| Compound | Symmetry | System | Method | Remark | Result |
|---|---|---|---|---|---|
| Zn₂Ca | P6/mmm | (0001) biaxial strain, ε = -1% | DFT-PBE | doubtful | strain energy 0.184 meV per atom |
| Pd6Ge2Si | P-62m | - | DFT-PBEsol | - | DOS within ~0.2 eV of EF 0.257 states/eV per atom |
| ordered AlSb₀.₂₅As₀.₇₅ | P4̄3m | (001) biaxial strain, ε = -0.75% | LDA+SOC | - | strain energy 0.874 meV per atom; average in-plane stress (tensile positive) -0.793 GPa |
| SiO₂ | C222₁ | (001) biaxial strain, ε∥ = +2%, ε⊥ = 0 | DFT (r2SCAN) | - | strain energy 1.673 meV per atom; average in-plane stress (tensile positive) 1.301 GPa |